Simulation summary

ferroelectric Pca2_1 Hf0.5Zr0.5O2(001) film sandwiched between Ta-terminated TaN(111) electrodes under short-circuit conditions, 8 cation planes thick, ordered alloy, rock-salt TaN strained to fit the film, abrupt single-domain model, polarization counted from cubic fluorite, with 1/2 N added for each outermost cation at its top interface, at the top electrode by PBEsol on r²SCAN+rVV10 geometries (remark: the same calculation in r2SCAN+rVV10 missed its lab check; an electrode reconstructed; includes any change in the interface's bonding) -> electron barrier change ΔΦn upon polarization switching (away from the electrode minus toward it) 0.10 eV
ferroelectric Pca2_1 Hf0.5Zr0.5O2(001) film sandwiched between N-terminated TiN(111) electrodes under short-circuit conditions, d = 10 cation planes, ordered cation sublattice, B1-phase TiN strained to be commensurate with the film, one domain, abrupt junctions, P referred to the cubic fluorite parent phase by PBEsol with a finer k-mesh on r²SCAN+rVV10 geometries (remark: the same calculation in r2SCAN+rVV10 missed its lab check; an electrode reconstructed; includes any change in the interface's bonding) -> electron barrier change ΔΦn upon polarization switching (away from the electrode minus toward it) -1.54 eV